Simulation summary

crystal, system, theory, remark, vibrational frequency in the harmonic approximation [cm⁻¹], harmonic wavenumber with deuterium substituted for hydrogen [cm⁻¹]
(101) surface of α-cristobalite SiO2 with 4.9 Q³ silanols/nm², "band of the bend of OH bonded to Si (one mode per cell) at the reacting site after the step La-O-H* + Hf(NMe2)4 → La-O-Hf(NMe2)3* + HNMe2 (earlier: LaCp3 binds at O-H and loses Cp as CpH, then H2O replaces the grafted group's Cp with OH, releasing CpH (twice)), computational cell 1.6 nm² in area", r2SCAN+rVV10, "such values missed their lab check in r2SCAN+rVV10; other bonds also changed, which the equation doesn't show; the product may have lower forms", 987, 774